{"formula": "sapphire (Al2O3)", "case": "Bi on Al's site, neutral", "xc": "r²SCAN", "Bi displacement from the ideal lattice site [angstrom]": 0.36}
{"formula": "ZB InP", "case": "bismuth substitutional on phosphorus (Bi_P), electrically neutral", "xc": "r²SCAN", "Bi displacement from the ideal lattice site [angstrom]": 0.00}
{"formula": "3C-SiC", "case": "bismuth substitutional on carbon (Bi_C), charge state +1", "xc": "r²SCAN", "Bi displacement from the ideal lattice site [angstrom]": 0.00}